DFT results

Task: estimate the transition-state theory on rev-vdW-DF2//r2SCAN+rVV10 result for the reaction O-SiMe3* + HfCl4 → O-HfCl3* + SiMe3Cl (inhibitor's displacement; following O-H* + SiMe3(NMe2) → O-SiMe3* + HNMe2; the grafted Si is bonded to one O of the surface) on alpha-cristobalite SiO2 (101) surface, single silanol coverage 4.9 /nm² (1.63 nm² cell) (remark: not checked against measurements).
Answer: log10(k/s⁻¹) from the adsorbed state at 300 °C -5.4 and log10(k/s⁻¹) from the adsorbed state at 400 °C -2.9

Q: What does transition-state theory on HSE06-D3(BJ)//r2SCAN+rVV10 give for the reaction N-H* + InMe3 → N-InMe2* + CH4 (first ligand exchange) on 2×1-reconstructed Si(100) with NH2 and H sharing each dimer and no alternation of the NH2 side along the row (1.18 nm² cell) (remark: r2SCAN+rVV10 missed its lab check on barriers)?
A: The log10(k/s⁻¹) from the adsorbed state at 100 °C is -0.2, the log10(k/s⁻¹) from the adsorbed state at 200 °C is 2.5, the log10(k/s⁻¹) from the adsorbed state at 300 °C is 4.3 and the log10(k/s⁻¹) from the adsorbed state at 400 °C is 5.6.

Task: estimate the transition-state theory on r2SCAN+rVV10 result for the reaction Ge (adatom) + Si (top layer) → Ge (top layer) + Si (adatom) (an adatom's exchange into the top layer) on clean Si(001)-2×1 with +3.0% in-plane biaxial strain (2.51 nm² cell) (remark: not checked against measurements; a bare dimer is flat rather than buckled in some state; on this stretched face a flat dimer may be lower).
Answer: decadic logarithm of the kinetic constant in 1/s from the starting configuration of the reaction path at 400 °C 2.8, decadic logarithm of the kinetic constant in 1/s from the starting configuration of the reaction path at 600 °C 5.2, decadic logarithm of the kinetic constant in 1/s from the starting configuration of the reaction path at 800 °C 6.7 and decadic logarithm of the kinetic constant in 1/s from the starting configuration of the reaction path at 1000 °C 7.7